First-principles data

* Zr$_{8}$N$_{2}$O$_{3}$ in C2/m, substitutional Hf on the Zr site (next to 1 N and 3 O), 1 in 16: r2SCAN+SOC density of electronic states g(E) within roughly 0.4 eV on either side of the Fermi level 0.396 states/eV per atom
* Ca2RhIr3Sn4 in P-4m2: r2SCAN+SOC density of electronic states g(E) within roughly 0.4 eV on either side of the Fermi level 0.466 states/eV per atom
* Co$_{2}$Al$_{3}$ in I4/mmm, substitutional Cu on the Co site, 1 in 10: mBEEF density of electronic states g(E) within roughly 0.4 eV on either side of the Fermi level 0.228 states/eV per atom, spin polarisation in the vicinity of the Fermi level 16.98 %, net spin magnetisation per cell 7.137 μ_B, maximum spin magnetic moment on a single atom 1.020 μ_B
* 1T-NbSe2 in P-3m1: GFN1-xTB (tight binding) density of electronic states g(E) within roughly 0.4 eV on either side of the Fermi level 1.043 states/eV per atom